Computed values

According to optB88-vdW//r²SCAN+rVV10, Mo(CO)6 adsorbed on chlorinated (-111) face of monoclinic-phase HfO2 with 2.3 singly coordinated and 6.9 bridging Cl ligands per nm² (slab cell with a surface area of 1.31 nm²) (remark: not checked against measurements; includes the strain of a crowded layer) has a molecular E_ads, negative for exothermic adsorption of -0.58 eV.
At the optB88-vdW//r²SCAN+rVV10 level, RuO4 adsorbed on a full inhibitor layer of thiophene (bound by thiophene → C4H3S* + ½ H2; 4.7 per nm²), less one molecule per cell, on bare (111) face of copper (slab cell with a surface area of 1.48 nm²) (remark: not checked against measurements) shows a molecular E_ads, negative for exothermic adsorption of -2.75 eV.
At the r²SCAN+rVV10 level, MoO2Cl2 adsorbed on a full inhibitor layer of aniline (bound by aniline → C6H6N* + ½ H2; 2.7 per nm²) on bare (110) face of tungsten (slab cell with a surface area of 1.48 nm²) (remark: not checked against measurements) shows a molecular E_ads, negative for exothermic adsorption of -2.98 eV.
At the rev-vdW-DF2//r²SCAN+rVV10 level, Mo(CO)6 adsorbed on a full inhibitor layer of 2,2,6,6-tetramethyl-3,5-heptanedione (enol) (bound by Hthd → C11H19O2* + ½ H2; 1.7 per nm²), less one molecule per cell, on bare TiN(100) surface (slab cell with a surface area of 1.78 nm²) (remark: not checked against measurements; its electronic state is in doubt) shows a molecular E_ads, negative for exothermic adsorption of -1.07 eV.
At the rev-vdW-DF2//r²SCAN+rVV10 level, tricarbonyl(trimethylenemethane)ruthenium adsorbed on a full inhibitor layer of butanoic acid (bound by nPrCOOH → C4H7O2* + ½ H2; 6.3 per nm²) on bare (0001) face of ruthenium (slab cell with a surface area of 1.57 nm²) (remark: not checked against measurements) shows a molecular E_ads, negative for exothermic adsorption of -0.29 eV.
According to r²SCAN+rVV10, MoCl5 adsorbed on a full inhibitor layer of isopropanol (bound by iPrOH + OH* → C3H7O* + H2O; 3.6 per nm²) on amorphous Al2O3 with 7.2 OH per nm² (1.11 nm² cell) (remark: not checked against measurements; one patch of a glass that a learned potential made; the slab has a lower form) has a molecular E_ads, negative for exothermic adsorption of -0.42 eV.
At the rev-vdW-DF2//r²SCAN+rVV10 level, (1-ethyl-1,4-cyclohexadiene)(ethylbenzene)ruthenium adsorbed on SiO2 (amorphous, Si-CH3 surface density 4.1/nm²) (slab cell with a surface area of 1.45 nm²) (remark: not checked against measurements; one patch of a glass that a learned potential made; the slab may have a lower form) shows a molecular E_ads, negative for exothermic adsorption of -0.66 eV.
At the HSE06-D3(BJ)//r²SCAN+rVV10 level, GeCl4 adsorbed on Si(110) surface with each topmost Si atom capped by one hydrogen atom (slab cell with a surface area of 1.25 nm²) (remark: not checked against measurements) shows a molecular E_ads, negative for exothermic adsorption of -0.43 eV.
At the optB88-vdW//r²SCAN+rVV10 level, tetrakis(ethylmethylamido)hafnium adsorbed on hydroxylated (0001) surface of wurtzite ZnO with 5.6 bridging OH groups per nm² (slab cell with a surface area of 1.08 nm²) (remark: not checked against measurements; includes a rearrangement of the surface; the polar slab has an unscreened field) shows a molecular E_ads, negative for exothermic adsorption of -3.23 eV.
At the optB88-vdW//r²SCAN+rVV10 level, dimethylbis(methylcyclopentadienyl)hafnium adsorbed on bare (110) face of molybdenum (slab cell with a surface area of 1.12 nm²) (remark: not checked against measurements; the adsorbed molecule has a nearly broken bond) shows a molecular E_ads, negative for exothermic adsorption of -1.82 eV.
At the HSE06-D3(BJ)//r²SCAN+rVV10 level, MoCl5 adsorbed on a full inhibitor layer of trimethoxy(propyl)silane (bound by Si(nPr)(OMe)3 + H* → SiC5H13O2* + CH4O; 1.6 per nm²), less one molecule per cell, on OH-terminated amorphous Ta2O5 (4.7 OH nm⁻²) (slab cell with a surface area of 1.27 nm²) (remark: not checked against measurements; one patch of a glass that a learned potential made; the slab has a lower form) shows a molecular E_ads, negative for exothermic adsorption of -1.54 eV.
At the optB88-vdW//r²SCAN+rVV10 level, bis(ethylcyclopentadienyl)ruthenium adsorbed on a full inhibitor layer of (dimethylamino)trimethylsilane (bound by SiMe3(NMe2) + H* → SiC3H9* + C2H7N; 2.8 per nm²) on wurtzite-structure (B4) CoO(0001) with 5.7 bridging OH per nm², standing in for the native oxide of cobalt (slab cell with a surface area of 1.40 nm²) (remark: not checked against measurements; this method nearly closes the oxide's gap) shows a molecular E_ads, negative for exothermic adsorption of -0.81 eV.
At the r²SCAN+rVV10 level, H2 adsorbed on a full inhibitor layer of pyridine (bound by pyridine → C5H4N* + ½ H2; 5.2 per nm²) on bare TaN(100) (cubic, distorted) (slab cell with a surface area of 1.54 nm²) (remark: this method missed its lab check on layers' densities and losses; its electronic state is in doubt; the ideal slab's distortion is peculiar to this cell) shows a molecular E_ads, negative for exothermic adsorption of -0.04 eV.
According to rev-vdW-DF2//r²SCAN+rVV10, tetrakis(dimethylamido)hafnium adsorbed on a full inhibitor layer of acetic acid (bound by AcOH → C2H3O2* + ½ H2; 7.2 per nm²), less one molecule per cell, on bare (111) face of platinum (slab cell with a surface area of 1.67 nm²) (remark: not checked against measurements; the inhibitors move aside, over an unknown barrier) has a molecular E_ads, negative for exothermic adsorption of -1.12 eV.
At the ωB97M-V//r²SCAN+rVV10 level, H2 adsorbed on amorphous InGaZnO4 with 6.9 OH per nm², carrying the product of O-H* + MoOCl4 → O-MoOCl3* + HCl (slab cell with a surface area of 1.16 nm²) (remark: not checked against measurements; one patch of a glass that a learned potential made; the precursor's own reaction is doubtful; the reference surface relaxed to a lower form; the slab has a lower form) shows a molecular E_ads, negative for exothermic adsorption of -0.13 eV.
According to optB88-vdW//r²SCAN+rVV10, MoCl5 adsorbed on a full inhibitor layer of trimethoxy(propyl)silane (bound by Si(nPr)(OMe)3 → SiC6H15O3* + ½ H2; 1.4 per nm²), less one molecule per cell, on bare Co(0001) (1.47 nm² cell) (remark: not checked against measurements; its electronic state is in doubt) has a molecular E_ads, negative for exothermic adsorption of -4.27 eV.